First-principles data

Compound & System & Theory & Remark & Lowest principal static permittivity & Middle principal static permittivity & Highest principal static permittivity \\
\hline
rutile TiO2 with 2 Ti replaced by Ga and 1 by W in a supercell of 8 formula units & stress-free C2 phase, most stable arrangement tested, ideal rutile frame with a ≤ b, single-domain state at fixed strain and 0 K & DFT (PBEsol) & the same calculation in r2SCAN+rVV10 missed its lab check; functionals disagree over twofold along one direction; functionals disagree on whether it's polar; the cell is polar, so this may be a frozen ferroelectric's response; undoped rutile TiO2 comes out much too soft & 55.5 & 70.3 & 226 \\
coherent rutile TiO2/SiO2 multilayer with periodic (001) stacking & 1 and 3 cation planes in turn, stress-free, space group Cmmm, the ideal rutile cell's axes a ≤ b, single domain at 0 K and fixed strain & r2SCAN+rVV10 with PBEsol's Born charges and ε∞ & this method missed its lab check; undoped rutile TiO2 comes out much too soft & 16.1 & 20.4 & 28.5 \\
rs-MgO (16-f.u. supercell, 1 Mg replaced with Be) & (001) film at -1% biaxial strain, space group Cm, pseudocubic axes a ≤ b, single domain at 0 K and fixed strain & DFT-LDA & the same calculation in r2SCAN+rVV10 missed its lab check; r2SCAN+rVV10 misses the rise in permittivity seen in real (Be,Mg)O films & 9.20 & 9.78 & 11.0 \\
anatase TiO2 with 1 Te for Ti in 8 formula units & stress-free, space group P-42m, the ideal anatase cell's axes a ≤ b, single domain at 0 K and fixed strain & DFT-LDA & the same calculation in r2SCAN+rVV10 missed its lab check; functionals disagree on whether it's polar; the gap is narrow, which makes responses unsure & 37.1 & 96.5 & 96.5 \\
O-deficient perovskite SrHfO3 with 1 O-site vacancy and 2 O-site N per 8 f.u. & stress-free P1 cell, most stable ordering found, pseudocubic frame with a ≤ b ≤ c, single-domain state at 0 K, strain held fixed & DFT (PBEsol) & the same calculation in r2SCAN+rVV10 missed its lab check & 25.4 & 28.9 & 35.3 \\
rs-MgO (16-f.u. supercell, 2 Mg replaced with Be) & one quasi-random cell, (001) film at 0% biaxial strain, space group Cm, pseudocubic axes a ≤ b, single domain at 0 K and fixed strain & DFT-LDA & the same calculation in r2SCAN+rVV10 missed its lab check; r2SCAN+rVV10 misses the rise in permittivity seen in real (Be,Mg)O films & 9.20 & 9.99 & 10.4 \\
a (111) superlattice of perovskite SrTiO3 and CaHfO3 & 3 and 1 cation planes in turn, stress-free, space group R3, pseudocubic axes a ≤ b ≤ c, single domain at 0 K and fixed strain & r2SCAN+rVV10 with PBEsol's Born charges and ε∞ & this method missed its lab check; the cell is polar, so this may be a frozen ferroelectric's response; omits the quantum motion that keeps real SrTiO3 non-polar & 69.2 & 76.9 & 77.4 \\
Ti-site-substituted CaTiO3 in the perovskite structure (5 Zr per 8 f.u.) & one special quasirandom structure, stress-free geometry, space group P1, pseudocubic a ≤ b ≤ c, mechanically clamped single domain at 0 K & DFT (PBEsol) & the same calculation in r2SCAN+rVV10 missed its lab check; the cell is polar, so this may be a frozen ferroelectric's response; r2SCAN+rVV10 overestimates undoped CaTiO3's permittivity & 36.2 & 48.5 & 58.4 \\